Simulation summary

Task: estimate the r2SCAN meta-GGA result for TaCu2 (No. 194).
Answer: formation energy from the elements 0.07 eV/atom

Task: estimate the HSEsol result for CuZn15Sn16Sb32 (No. 81).
Answer: formation energy from the elements -0.09 eV/atom

Task: estimate the r2SCAN meta-GGA result for CaRhBi (No. 62).
Answer: formation energy from the elements -0.65 eV/atom

Q: What does r2SCAN meta-GGA give for SrHfO3 (No. 148)?
A: The formation energy from the elements is -3.57 eV/atom.
Measurements on SrHfO3 (monoclinic) find a formation enthalpy of -1827 kJ/mol.

Task: estimate the r2SCAN+rVV10 result for AcVO3 (No. 221).
Answer: formation energy from the elements -3.36 eV/atom

Task: estimate the r2SCAN meta-GGA result for TbFe8Al4 (No. 139).
Answer: formation energy from the elements -0.18 eV/atom

Q: What does r2SCAN+rVV10 give for SO2F2 (No. 92)?
A: The formation energy from the elements is -1.67 eV/atom.

Task: estimate the r2SCAN meta-GGA result for Al2VO5 (No. 63).
Answer: formation energy from the elements -3.01 eV/atom

Task: estimate the r2SCANh result for Ag16Ga7SbB8S32 (I-4).
Answer: formation energy from the elements -0.47 eV/atom

Task: estimate the r2SCAN meta-GGA result for SrCa2CdO4 (No. 166).
Answer: formation energy from the elements -2.65 eV/atom

Task: estimate the r2SCAN meta-GGA result for NdIO5 (No. 15).
Answer: formation energy from the elements -1.57 eV/atom

Task: estimate the r2SCAN meta-GGA result for Pt3P2S8 (No. 164).
Answer: formation energy from the elements -0.39 eV/atom

Task: estimate the r2SCAN meta-GGA result for SrCaMgWO6 (No. 7).
Answer: formation energy from the elements -3.00 eV/atom

Q: What does r2SCANh give for RbAu3Se2 (No. 164)?
A: The formation energy from the elements is -0.53 eV/atom.

Task: estimate the HSE06 hybrid DFT result for LiTmSiO4 (No. 62).
Answer: formation energy from the elements -3.16 eV/atom

Task: estimate the r2SCAN meta-GGA result for Hf3FeCo8 (R-3m).
Answer: formation energy from the elements -0.20 eV/atom

Task: estimate the r2SCAN meta-GGA result for Ti16Fe15Ge (Fm-3m).
Answer: formation energy from the elements -0.24 eV/atom

Task: estimate the r2SCAN+rVV10 result for SrGe2P2 (P42mc).
Answer: formation energy from the elements -0.58 eV/atom

Task: estimate the r2SCAN meta-GGA result for Ti2CrRh (No. 123).
Answer: formation energy from the elements -0.47 eV/atom

Task: estimate the r2SCAN meta-GGA result for NbRuB (No. 63).
Answer: formation energy from the elements -0.46 eV/atom

Q: What does r2SCAN+rVV10 give for SrTi(PO4)2 (C2/c)?
A: The formation energy from the elements is -3.00 eV/atom.

Q: What does r2SCAN meta-GGA give for BaCaTi2O6 (No. 38)?
A: The formation energy from the elements is -3.41 eV/atom.

Q: What does HSE06 hybrid DFT give for InNbF6 (No. 225)?
A: The formation energy from the elements is -2.94 eV/atom.

Q: What does r2SCAN meta-GGA give for Ti2Mn (I4/mmm)?
A: The formation energy from the elements is -0.06 eV/atom.

Q: What does r2SCAN meta-GGA give for CaPt2Al2 (No. 139)?
A: The formation energy from the elements is -1.11 eV/atom.

Q: What does r2SCAN meta-GGA give for MnPdGe (Pnma)?
A: The formation energy from the elements is -0.38 eV/atom.

Task: estimate the r2SCAN+rVV10 result for CdSb2O6 (No. 162).
Answer: formation energy from the elements -1.60 eV/atom

Task: estimate the r2SCAN meta-GGA result for MnPt4Cu3 (No. 166).
Answer: formation energy from the elements -0.29 eV/atom

Task: estimate the r2SCAN meta-GGA result for Gd8InAl7O24 (No. 2).
Answer: formation energy from the elements -3.45 eV/atom

Q: What does DFT-LDA give for Ti3NbIn2N2 (No. 156)?
A: The formation energy from the elements is -1.22 eV/atom.

Task: estimate the HSE06 hybrid DFT result for YCuTe2 (No. 10).
Answer: formation energy from the elements -1.12 eV/atom

Task: estimate the r2SCANh result for Cd15ReO8Te8 (No. 5).
Answer: formation energy from the elements -0.69 eV/atom